Calculated properties

WMo2Te6 [Cmcm], (001) surface, against: TiO2 / band alignment (HSE06, as a correction to r2SCAN+rVV10) / HSE06 conduction band offset at the most stable surface relative to rutile TiO2 1.12 eV / energy barrier for hole transfer from rutile-phase TiO2 calculated with HSE06 -3.27 eV / limiting carrier injection barrier from rutile TiO2 (HSE06) -3.27 eV
Al2Si7C7N2 [P3m1], (11-20)-oriented surface, against: TiO2 / band alignment (HSE06, as a correction to r2SCAN+rVV10) / HSE06 conduction band offset at the most stable surface relative to rutile TiO2 0.58 eV / energy barrier for hole transfer from rutile-phase TiO2 calculated with HSE06 -2.85 eV / limiting carrier injection barrier from rutile TiO2 (HSE06) -2.85 eV
Ga2Al2Ge4TeSe3 [R3m], (0001)-oriented surface, against: TiO2 / band alignment (HSE06, as a correction to r2SCAN+rVV10) (remark: from the mean of two unlike faces) / HSE06 conduction band offset at the most stable surface relative to rutile TiO2 1.08 eV / energy barrier for hole transfer from rutile-phase TiO2 calculated with HSE06 -3.29 eV / limiting carrier injection barrier from rutile TiO2 (HSE06) -3.29 eV
Al5Si4C4N5 [Cmc2_1], (010)-oriented surface / band alignment (HSE06, as a correction to r2SCAN+rVV10) (remark: from the mean of two faces 1.6 eV apart; about 0.7 eV more on a face of like energy) / HSE06 conduction band offset at the most stable surface relative to rutile TiO2 3.02 eV
RbTlPdI4 [Pmmm], (010)-oriented surface, against: TiO2 / band alignment (HSE06, as a correction to r2SCAN+rVV10) (remark: about 0.5 eV less on a face of like energy) / HSE06 conduction band offset at the most stable surface relative to rutile TiO2 0.93 eV